Crystal	Space group	System	Theory	Remark	Result
Ti-Pt compound Ti2Pt	I4/mmm, tetragonal	-	hybrid DFT (HSE06)	-	D(E) averaged from about 0.4 eV below to about 0.4 eV above E_F 0.465 states/eV per atom
Sr5BiAs2 (strontium bismuth arsenide)	Fmmm, orthorhombic	Ni_As, 1 of 8 replaced	PET-OMat-S (machine-learned potential)	-	energy of substitution 3.3 eV
La2FeGe4 (lanthanum iron germanide)	Amm2, orthorhombic	-	DFT (r2SCAN)	-	D(E) averaged from about 0.2 eV below to about 0.2 eV above E_F 0.411 states/eV per atom; DOS spin polarization near E_F -21.75 %; maximum local spin moment 2.440 μB
CaMg2Rh	Pnma	(010) surface, 3.9 Å film	hybrid DFT (HSE06)	-	calculated energy band gap 0.0 eV
WMo5N6 (tungsten molybdenum nitride)	R32, rhombohedral	V_Mo^{×} (site 3 of 3), relative to the pure elements, supercell of 48 atoms	DFT (LDA)	doubtful: it includes the strain energy of another functional's geometry	formation energy -0.1 eV
Cu3Au-type VIr3	-	Mg_V, 25% Mg-doped	DFT-PBEsol	-	D(E) averaged from about 0.4 eV below to about 0.4 eV above E_F 0.708 states/eV per atom
Sr-Zn compound SrZn2	P6/mmm, hexagonal	(11-20)-oriented surface, film thickness 11.1 Å	DFT (r2SCAN)	-	surface energy per unit area 0.8 J m-2
Bi2Ge2O7(110) slab	C2/m, monoclinic	film thickness 17.0 Å	hybrid DFT (HSE06)	-	calculated minimum vertical band gap 3.428 eV